* HfTaO4 (R-3m), (11-20) surface, 5.3 Å film: PBE mean distance to the nearest neighbour 2.072 Å, distance between the film's outermost nuclei 3.473 Å, shortest distance between two atoms 2.003 Å